Sc5Hf2Zr4 (C2/m)
functional: DFT-r2SCAN
(ρλ)_max (worst transport axis): 22.1 ×10⁻¹⁶ Ω m²

Y5CuTe4 (I4/m)
functional: r2SCAN+rVV10
L* value: 60
a*: 6
CIE 1976 b* coordinate: 2
CIELAB chroma C*: 6

SrCuGe$_2$ (Cmcm)
functional: DFT-r2SCAN
ratio of absorption cross-section to particle volume for a small sphere suspended in water at wavelengths of 400 to 700 nm: 20 μm²/μm³
ratio of absorption cross-section to particle volume for a small sphere suspended in water at wavelengths of 700 to 1350 nm: 7.8 μm²/μm³

LaPt$_2$GaAl (I-4m2)
functional: DFT-r2SCAN
formation energy: -1.12 eV/atom

PbAc$_2$S$_4$ (I-42d)
functional: r2SCAN+rVV10 shifted to the HSE06 gap
n$_∞$: 2.72
electronic contribution to the dielectric constant: 7.38
n(589 nm): 2.91
long-wavelength birefringence: 0.038
birefringence Δn at 589 nm: 0.053
Abbe no.: 11

BaPdSbO6 (P312)
functional: DFT-r2SCAN
remark: metallic, and in good metals electrons carry most of the heat
B/G ratio: 4.05
longitudinal elastic wave velocity (v$_l$): 4.77 km/s
sound velocity v$_T$ (shear mode): 2.06 km/s
mean acoustic wave velocity: 2.32 km/s
Debye temperature T$_D$: 277 K
lower limit of lattice thermal conductivity: 0.79 W/m-K

FrSnS3 (P-1)
functional: r2SCAN+rVV10
electron effective mass for density of states calculations: 1.2 m0
effective density of states in the conduction band at 300 K: 3.5e+19 per cm³
energy offset of the second conduction band from the first: 0.49 eV
effective mass of a hole (m*$_h$): 5.0 m0
density of states effective mass of holes: 7.7 m0
effective valence band density of states (300 K): 5.4e+20 per cm³

HgCr2(P2O7)2 (P-1)
functional: r2SCAN+U
maximum local spin magnetic moment μ$_{spin}$ within a sphere: 2.41 μ_B

Y$_6$UO$_{12}$ (R-3)
functional: DFT-HSE06
computed smallest valence-to-conduction band separation at the same k-point: 3.80 eV
computed band gap including spin-orbit coupling: 3.64 eV
computed min. direct gap (incl. SOC): 3.67 eV

Sr$_2$HgAs$_2$ (Cmc2$_1$)
functional: r2SCAN+rVV10
Hg–As nearest-neighbor distance: 2.70 angstrom
Sr–As nearest-neighbor distance: 3.05 angstrom

Y$_2$Zn$_3$Ge$_4$ (Cmce)
functional: DFT-r2SCAN
D(E$_F$): 0.31 per eV per atom

Na$_2$Ca$_2$WO$_6$ (C2/m)
functional: DFT-r2SCAN
electron band mass: 2.90 m0